Computed values

When ordered Cd$_{0.75}$Zn$_{0.25}$O (space group P$\bar{4}$3m) is calculated with r²SCAN, the minimum Zn–O interatomic distance is 1.98 Å and the minimum Cd–O interatomic distance is 2.19 Å.

We ran r²SCAN+rVV10 on AgGaTeSe (space group I212121) and found that its minimum Ga–Se interatomic distance is 2.44 Å, its minimum Ga–Te interatomic distance is 2.60 Å and its minimum Ag–Se interatomic distance is 2.67 Å.

We ran r²SCAN on Cu$_{2}$ZnSnSe$_{3}$S (space group Cm) and found that its minimum Cu–S interatomic distance is 2.27 Å, its minimum Zn–S interatomic distance is 2.36 Å, its minimum Cu–Se interatomic distance is 2.42 Å and its minimum Sn–S interatomic distance is 2.48 Å.

When Co3Fe4(PO4)6 (space group P-1) is calculated with r²SCAN+U, the minimum P–O interatomic distance is 1.49 Å, the minimum Fe–O interatomic distance is 1.87 Å and the minimum Co–O interatomic distance is 2.00 Å.

When ordered Bi$_{2}$Te$_{2.5}$Se$_{0.5}$ (space group C2/m) is calculated with r²SCAN+rVV10, the minimum Bi–Te interatomic distance is 2.87 Å and the minimum Bi–Se interatomic distance is 3.06 Å.

When BaFe$_{2}$S$_{3}$ (space group Pm) is calculated with r²SCAN, the minimum Fe–S interatomic distance is 2.27 Å and the minimum Ba–S interatomic distance is 3.31 Å.

We ran r²SCAN on Rb2Be2Si2O7 (space group Pnn2) and found that its minimum Be–O interatomic distance is 1.53 Å, its minimum Si–O interatomic distance is 1.61 Å and its minimum Rb–O interatomic distance is 2.86 Å.

When BiSeI (space group Pnma) is calculated with r²SCAN+rVV10, the minimum Bi–Se interatomic distance is 2.72 Å and the minimum Bi–I interatomic distance is 3.23 Å.

When Ta$_{3}$O$_{6}$N (space group Cm) is calculated with r²SCAN, the minimum Ta–O interatomic distance is 1.83 Å and the minimum Ta–N interatomic distance is 1.93 Å.

When NpO$_{2}$F$_{2}$ (space group R$\bar{3}$m) is calculated with r²SCAN+rVV10, the minimum Np–O interatomic distance is 1.73 Å and the minimum Np–F interatomic distance is 2.41 Å.

We ran r²SCAN+rVV10 on Ag2HgSnSeS3 (space group Cm) and found that its minimum Sn–S interatomic distance is 2.41 Å, its minimum Ag–S interatomic distance is 2.50 Å, its minimum Sn–Se interatomic distance is 2.55 Å and its minimum Hg–S interatomic distance is 2.58 Å.

We ran r²SCAN on ordered Mg$_{0.25}$Cd$_{0.75}$O (space group Cmmm) and found that its minimum Mg–O interatomic distance is 2.18 Å and its minimum Cd–O interatomic distance is 2.30 Å.

When Ga$_{2}$SnGeS$_{6}$ (space group Fdd2) is calculated with r²SCAN+rVV10, the minimum Ge–S interatomic distance is 2.20 Å, the minimum Ga–S interatomic distance is 2.21 Å and the minimum Sn–S interatomic distance is 2.84 Å.

When W$_{3}$Se$_{2}$S$_{4}$ (space group P$\bar{6}$m2) is calculated with r²SCAN+rVV10, the minimum W–S interatomic distance is 2.42 Å and the minimum W–Se interatomic distance is 2.51 Å.

We ran r²SCAN on ZrNbC$_{2}$ (space group R$\bar{3}$m) and found that its minimum Nb–C interatomic distance is 2.26 Å and its minimum Zr–C interatomic distance is 2.33 Å.

When β-CuI (space group P6$_{3}$mc) is calculated with r²SCAN+rVV10, the minimum Cu–I interatomic distance is 2.58 Å.

We ran r²SCAN on ordered BeTe$_{0.5}$S$_{0.5}$ (space group I$\bar{4}$2d) and found that its minimum Be–S interatomic distance is 2.15 Å and its minimum Be–Te interatomic distance is 2.43 Å.

We ran r²SCAN on ThCr2Si2-type LaCo2P2 (space group I4/mmm) and found that its minimum Co–P interatomic distance is 2.20 Å and its minimum La–P interatomic distance is 3.16 Å.

When NaAgZr$_{2}$F$_{11}$ (space group P$\bar{1}$) is calculated with r²SCAN, the minimum Zr–F interatomic distance is 1.95 Å, the minimum Ag–F interatomic distance is 2.06 Å and the minimum Na–F interatomic distance is 2.24 Å.

When CrWF$_{6}$ (space group R$\bar{3}$) is calculated with r²SCAN+U, the minimum Cr–F interatomic distance is 1.91 Å and the minimum W–F interatomic distance is 2.07 Å.

We ran r²SCAN on Ca3(BH4)3(BO3) (space group Cmc21) and found that its minimum H–B interatomic distance is 1.21 Å, its minimum B–O interatomic distance is 1.37 Å and its minimum Ca–O interatomic distance is 2.30 Å.

When CsNa$_{2}$Cl$_{3}$·2H$_{2}$O (space group C2/c) is calculated with r²SCAN, the minimum O–H interatomic distance is 0.97 Å, the minimum H–Cl interatomic distance is 2.15 Å, the minimum Na–O interatomic distance is 2.35 Å, the minimum Na–Cl interatomic distance is 2.79 Å and the minimum Cs–Cl interatomic distance is 3.42 Å.

When ZnNiSnF$_{6}$ (space group P312) is calculated with r²SCAN+U, the minimum Ni–F interatomic distance is 2.01 Å, the minimum Zn–F interatomic distance is 2.03 Å and the minimum Sn–F interatomic distance is 2.41 Å.

When NH4NiPO4·H2O (space group Pmn21) is calculated with r²SCAN+U+rVV10, the minimum H–O interatomic distance is 0.98 Å, the minimum N–H interatomic distance is 1.03 Å, the minimum P–O interatomic distance is 1.52 Å and the minimum Ni–O interatomic distance is 2.02 Å.

We ran r²SCAN on LiLa(CN$_{2}$)$_{2}$ (space group P2$_{1}$/m) and found that its minimum C–N interatomic distance is 1.22 Å, its minimum Li–N interatomic distance is 2.06 Å and its minimum La–N interatomic distance is 2.59 Å.

We ran r²SCAN on SrPdPt$_{2}$O$_{6}$ (space group Cmmm) and found that its minimum Pt–O interatomic distance is 2.00 Å, its minimum Pd–O interatomic distance is 2.03 Å and its minimum Sr–O interatomic distance is 2.42 Å.

We ran r²SCAN on L12 TiPt$_{3}$ and found that its minimum Ti–Pt interatomic distance is 2.77 Å.

When Ba$_{3}$Zn$_{2}$P$_{4}$ (space group C2/m) is calculated with r²SCAN+rVV10, the NN P–P separation is 2.24 Å, the minimum Zn–P interatomic distance is 2.47 Å and the minimum Ba–P interatomic distance is 3.12 Å.

We ran r²SCAN on AgO (space group I4$_{1}$/a) and found that its minimum Ag–O interatomic distance is 2.03 Å.

We ran r²SCAN+rVV10 on α-UO$_{2}$(OH)$_{2}$ and found that its minimum O–H interatomic distance is 0.98 Å and its minimum U–O interatomic distance is 1.79 Å.

When Be(H$_{2}$PO$_{2}$)$_{2}$ (space group P4$_{1}$2$_{1}$2) is calculated with r²SCAN+rVV10, the minimum H–P interatomic distance is 1.40 Å, the minimum P–O interatomic distance is 1.51 Å and the minimum Be–O interatomic distance is 1.61 Å.

We ran r²SCAN on Chevrel-phase YMo$_{6}$S$_{8}$ and found that its minimum Mo–S interatomic distance is 2.41 Å and its minimum Y–S interatomic distance is 2.70 Å.